Computed values

Task: estimate the r2SCAN+rVV10 result for the reaction Si-O + H2 → Si-H + H-O of one molecule with one Si-O bond in densified vitreous SiO₂ (for one representative 1.62 Å Si–O bond, attacked Si coordinated by 4 O, leaving O by 2 Si, Si–O–Si angle 137°) (remark: not checked against measurements; the glass is a bond-switching model).
Answer: energy of the pre-reaction complex relative to the gas-phase molecule and the bare glass 0.40 eV